First-principles data

According to r²SCAN, Ta substituting for W (site 2 of 2) in W2Mo7Pt3 in Pm (1 in 4) has a lattice constant a of 5.618 Å, a lattice constant b of 3.934 Å, a lattice constant c of 8.906 Å, a mean distance from the doped site to its 12 nearest neighbours of 2.831 Å and a change in volume per atom of 0.607 %.
At the N12 level, neutral interstitial selenium in 2H-vanadium(IV) selenide in P6_3/mmc (24-atom supercell, V-rich conditions) (remark: doubtful: it includes the strain energy of another functional's geometry) shows a formation energy of 2.43 eV.
At the TM level, Au5Ag2 in C2/c (remark: doubtful: it includes the strain energy of another functional's geometry) shows a formation energy of -0.03 eV per atom.
According to r²SCAN, a (010)-oriented LaPtGeSi surface in P2_1/m (d_slab = 13.0 Å) has a mean distance to the nearest neighbour of 2.638 Å, a distance between the film's outermost nuclei of 10.98 Å and a shortest distance between two atoms of 2.368 Å.
At the B3LYP level, K2CdGeSe2S2 in C2 shows a computed band gap of 3.65 eV.
According to HSE, the neutral carbon vacancy (site 6 of 6) in Nb3WV2C6 in Pm (supercell of 24 atoms) has a density of states within about 0.4 eV of the Fermi level of 0.356 states/eV per atom.
According to GGA-PBEsol, a (110) film of Sc4PdIn3 (ca. 9 Å thick, in the ordered crystal's own setting) has a density of states within about 0.2 eV of the Fermi level of 0.861 states/eV per atom.
At the GGA-PBEsol level, Be4SiC3N8 in C2 shows a hole mass (harmonic mean over directions) of 0.702 m_e and an energy of mixing from BeCN2 and BeSiN2 in the I-42d structure of 71.24 meV/atom.